Computed values

Q: What does PBE give for cubic BiMg2 (space group Fm-3m)?
A: The softest optical mode frequency at q = 0 (negative if unstable) is 138.6 cm^-1.

Task: estimate the PET-OMat-S (machine-learned potential) result for trigonal SbAuNiSn (space group P3m1).
Answer: softest optical mode frequency at q = 0 (negative if unstable) 72.81 cm^-1

Task: estimate the PBE result for hexagonal tungsten dinitride (WN2) (space group P-6m2) (+2% uniaxial strain parallel to [1-100]).
Answer: softest optical mode frequency at q = 0 (negative if unstable) 543.0 cm^-1, mean clamped-ion dielectric constant 13.96 and long-wavelength index of refraction (isotropic average) 3.737

Q: What does SevenNet-0 (machine-learned potential) give for monoclinic Sn2Mg5O7 (space group C2/m)?
A: The softest optical mode frequency at q = 0 (negative if unstable) is -72.92 cm^-1.

Task: estimate the PET-OMat-S (machine-learned potential) result for tetragonal GeVCSn (space group P-4m2).
Answer: softest optical mode frequency at q = 0 (negative if unstable) 34.36 cm^-1

Task: estimate the PBEsol result for a sheet of ZnI2.
Answer: softest optical mode frequency at q = 0 (negative if unstable) 44.61 cm^-1

Task: estimate the rigid-ion Morse (force field) result for monoclinic TiSi2O6 (space group C2) (biaxially strained by -0.75% in the (001) plane).
Answer: softest optical mode frequency at q = 0 (negative if unstable) 124.8 cm^-1

Task: estimate the MACE-MPA-0 (machine-learned potential) result for rhombohedral ordered NaTa0.5Nb0.5O3 (space group R-3).
Answer: softest optical mode frequency at q = 0 (negative if unstable) -121.3 cm^-1